* magnesium oxide, substitutional C on the O site (C_O), charge +3, spin 1/2, about Cs symmetry, nucleus: Mg with 6 O at 1.99 to 2.15 Å and 1 C at 2.40 Å, 2.4 Å from the atom with the most spin: HSE06 (remark: this charge is never the stable one; the isotropic part lacks core polarization) smallest-magnitude principal value of the ²⁵Mg hyperfine tensor -0.89 MHz, intermediate-magnitude principal value of the ²⁵Mg hyperfine tensor -0.89 MHz, largest-magnitude principal value of the ²⁵Mg hyperfine tensor -1.61 MHz